Calculated properties

diniobium carbide(11-20) surface (space group P-3m1), film 7.8 angstroms in thickness by PET-OMat-S (machine-learned potential) => surface energy 2.9 J/m²
Tl₂PbSnTe₄(100) surface (space group C2/m), film 7.4 angstroms in thickness by DFT (PBEsol) => work function 4.4 eV
2H-aluminum phosphide(10-10) surface, film 16.7 angstroms in thickness by PBE+D3 (remark: doubtful: it includes the strain energy of another functional's geometry) => surface energy 1.0 J/m²
rock salt cesium chloride(001) surface, film 6.9 angstroms in thickness by DFT-LDA => electron affinity 1.4 eV
GaInP₂ (space group C2/m), Te_P defect, substituted fraction x = 1/18 by DFT (r2SCAN) (remark: doubtful: it includes the strain energy of another functional's geometry) => substitution energy -0.2 eV
rutile tin dioxide(100) surface (space group P4₂/mnm), film 9.5 angstroms in thickness by rigid-ion Morse (force field) => surface energy 2.2 J/m²
In₄P₂AsSb (space group R3m), neutral Sb_In defect (next to 1 P and 3 Sb), supercell size: 32 atoms, reference: pure elements by DFT (r2SCAN) (remark: doubtful) => formation energy 1.8 eV
CdMgSSe (space group P3m1), In_Cd defect, substituted fraction x = 1/9 by DFT (PBE) (remark: doubtful: the moment doesn't fit the electron count, so bands are partly filled on this k-mesh) => net spin moment of the cell 0.726 μB, largest spin moment on one atom 0.174 μB
α-silver(II) fluoride (space group Pbca) by r2SCAN+D3(BJ) => density of states within about 0.4 eV of the Fermi level 0.502 states/eV per atom
LaCu₂InO₄(010) surface (space group C2/m), film 7.3 angstroms in thickness by DFT (PBE) => surface energy 0.5 J/m²
WReO6 (space group P4/mmm) by DFT (PBE) => lattice constant a 5.395 Å, lattice constant c 3.812 Å
GdGaO3 (space group C2/m), (001) surface, 17.3 Å film by DFT (PBEsol) => electron affinity 3.6 eV
MgP2SnS6 (space group C2), sheet, 2 layers by HSE06@PBE => ionization energy 6.0 eV
Li₂PbGeS₄ (space group I-42m) by DFT (r2SCAN) => lattice constant a 6.518 Å, lattice constant c 7.864 Å, density 4.194 g/cm³, mean distance to the nearest neighbour 2.382 Å, shortest distance between two atoms 2.216 Å; vs experimental value: a = 6.522, c = 7.76 Å (tetragonal, 173 K), density 4.244 g/cm³ (tetragonal, 173 K, calculated from X-ray cell)
Cu₃TeS₃Cl (space group R3m), neutral V_Te defect, supercell size: 32 atoms, reference: pure elements by DFT (r2SCAN) => formation energy 1.8 eV
GaAl3O6 (space group R3), neutral O vacancy (site 2 of 2), 40-atom cell by DFT (r2SCAN) => mean outward shift of the defect site's first shell of neighbours -0.069 Å, largest shift of a host atom 0.516 Å
titanium nitride(110) surface, film 4.5 angstroms in thickness by DFT (PBEsol) => mean distance to the nearest neighbour 2.043 Å, distance between the film's outermost nuclei 2.936 Å, shortest distance between two atoms 1.997 Å
Na2Li2Ba3SrH12 (space group P-4m2), neutral Li-on-Na antisite, 40-atom cell by DFT (PBE) => computed widest gap near the Fermi level 1.836 eV, computed gap between filled and empty levels 1.836 eV
Sn5Ge (space group P1), Sb substituting for Sn (site 8 of 10), 1 in 20 by DFT (PBEsol) => density of states within about 0.4 eV of the Fermi level 0.159 states/eV per atom
CuAl₃ (space group C2/m), Ge_Al defect (next to 9 Al and 3 Cu), substituted fraction x = 1/27 by DFT (PBE) (remark: doubtful: it includes the strain energy of another functional's geometry) => substitution energy 0.6 eV
aluminum nitride(10-10) surface, film 10.8 angstroms in thickness by DFT (PBEsol) => electron affinity 3.0 eV; vs experimental value: AlN (P63mc): electron affinity 1.9 eV
hcp zinc(10-10) surface, film 11.4 angstroms in thickness by DFT (PBE) => work function 4.3 eV; vs experimental value: Zn (P63/mmc): work function 4.33 eV (polycrystal or average over low-index faces)
epsilon-FeSi-type nickel monosilicide(001) surface, film 8.9 angstroms in thickness by WC (remark: doubtful: it includes the strain energy of another functional's geometry) => surface energy 1.2 J/m²
MgZnO₂ (space group P4/mmm), neutral V_O defect (next to 4 Mg and 2 Zn), supercell size: 32 atoms by DFT (PBEsol) => mean outward shift of the defect site's first shell of neighbours -0.025 Å, largest shift of a host atom 0.206 Å
half-Heusler TiFeSb(110) surface, film 10.4 angstroms in thickness by BLYP => magnetic moment 0.2 μB per atom
vacancy-ordered double perovskite cesium hexachloroplumbate(IV), (111) face, film 12.5 angstroms in thickness by DFT (PBEsol) (remark: doubtful: it includes the strain energy of another functional's geometry) => surface energy 0.1 J/m²
YInN₂ (space group P4/mmm) by DFT (PBEsol) => density of states within about 0.2 eV of the Fermi level 0.024 states/eV per atom
W₂Mo₂Te₅SSe₂ (space group Cm), neutral V_Te defect (site 5 of 5), supercell size: 24 atoms, reference: pure elements by optB88-vdW (remark: doubtful: it includes the strain energy of another functional's geometry) => formation energy 1.8 eV
CaZn₃O₄ (space group Amm2) by WC => volume 14 Å³ per atom
L12 AlCu3 (space group Pm-3m), (111) surface, 8.5 Å film by DFT-LDA (remark: doubtful) => density of states within about 0.2 eV of the Fermi level 0.392 states/eV per atom
Ga3Bi3Al2O12 (space group R3) by DFT (r2SCAN) (remark: doubtful: it includes the strain energy of another functional's geometry) => energy of mixing from Bi3AlO6 and Ga3AlO6 in the R3 structure 38.16 meV/atom
TaW (space group Cmmm) by DFT (PBEsol) (remark: doubtful: it includes the strain energy of another functional's geometry) => formation energy -0.1 eV per atom